When the band of the Si-O stretch of OH bonded to Si (mixed with the motion of the slab's own bonds; bend of OH bonded to Si; the higher in wavenumber of 2 such; 6 modes per cell) at the reacting site after the step Hf-O-H* + ZrCl4 → Hf-O-ZrCl3* + HCl (earlier: HfCl4 binds at O-H and loses Cl as HCl, then H2O replaces the grafted group's Cl with OH, releasing HCl (three times)) on alpha-cristobalite SiO2 (101) surface carrying 4.9 × 10¹⁴ single silanols/cm² (simulation cell of 1.6 nm²) is calculated with rev-vdW-DF2 (remark: not checked against measurements; the product may have lower forms), the infrared intensity per cell for polarization perpendicular to the surface is 67 km/mol.